WAl (space group Cmme) / DFT-LDA / density of states at the Fermi level 0.587 states/eV per atom / mean Fermi velocity 5.004 10⁵ m/s
CdIn2Se4 (space group I-4m2) / PBE+D3(BJ) / density of states at the Fermi level 0.364 states/eV per atom / energy relative to the I-42m structure 176.0 meV/atom
SiGe (space group P6_3/mmc) / GFN1-xTB (tight binding) / density of states at the Fermi level 0.498 states/eV per atom / mean Fermi velocity 6.114 10⁵ m/s / shear modulus (Hill average) 35.72 GPa / Young's modulus (Hill average) 96.20 GPa / energy relative to the Pmma structure 386.5 meV/atom
Gd2CoTiO6 (space group Fm-3m) / rev-vdW-DF2+U / density of states at the Fermi level 0.246 states/eV per atom / spin polarisation near the Fermi level 95.79 % / largest spin moment on one atom 6.865 μB
PdPtGeSi (space group Pm) / DFT-LDA / density of states at the Fermi level 0.268 states/eV per atom
Gd2Au2GaBi (space group P-6m2) / DFT (PBEsol) / density of states at the Fermi level 0.643 states/eV per atom / spin polarisation near the Fermi level -17.75 % / largest spin moment on one atom 7.023 μB
MgSc2NbO6 (space group R32) / DFT (PBEsol) / density of states at the Fermi level 0.414 states/eV per atom
MnP-type PdSi / LAK / density of states at the Fermi level 0.218 states/eV per atom
Cu7Zn (space group P2/m), +1.6% biaxial strain in the (001) plane, other dimensions held / PW91 / density of states at the Fermi level 0.289 states/eV per atom
IrTe2 (space group P-3m1) / DFT-LDA / density of states at the Fermi level 0.569 states/eV per atom / mean Fermi velocity 6.118 10⁵ m/s
YNb (space group R-3m) / DFT (PBE) / density of states at the Fermi level 1.302 states/eV per atom / mean Fermi velocity 4.496 10⁵ m/s / energy relative to the P-6m2 structure 7.80 meV/atom
SnMoSe2S2 (space group P3m1) / DFT (PBE) / density of states at the Fermi level 0.255 states/eV per atom